Computed values

crystal  case  functional  remark  activation energy from the adsorbed reactant [eV]
reaction Ru(dmbd)(CO)3* → Ru(dmbd)(CO)2* + CO* on Al-terminated RuAl(100) precovered with 1.2 dmbd per nm²  1.61 nm² cell, dmbd: 2,3-dimethylbutadiene  RPBE//rev-vdW-DF2  the barrier may be far too high, as the path may not begin at the reactant's lowest pose; the saddle has no imaginary mode on a rigid slab; the reactant is unbound in this method, so this means little  1.60
the reaction Al(C2H5)3* → Al(C2H5)2* + C2H5* on Al/Ni-terminated NiAl(110) precovered with 2.1 PF3 per nm²  0.94 nm² cell  RPBE//rev-vdW-DF2  the reactant is unbound in this method, so this means little  0.08
reaction Ir(C2H4)2(acac)* → Ir(C2H4)2* + acac* on Ir(211) precovered with 1.6 acac per nm²  1.82 nm² cell, acac: acetylacetonate  RPBE//rev-vdW-DF2  the layer has a lower arrangement that the search missed; the layer rearranges into a higher form than its reference, and a lower one may exist; the search may have missed a lower arrangement of the layer; DFT didn't follow the whole path; the reactant is unbound in this method, so this means little  0.77
reaction Ru(PhEt)(chd)* → Ru(cyclo[C(CH2CH2)CHCHCHCHCH])(chd)* + H* on Ru(10-15) precovered with 1.2 PhEt per nm²  1.69 nm² cell, PhEt: ethylbenzene, chd: 1,3-cyclohexadiene  optB88-vdW//rev-vdW-DF2  the same calculation in rev-vdW-DF2 missed its lab check on clean surfaces' barriers; an adsorbate's ring lies on the surface, and has nearly left its metal  1.14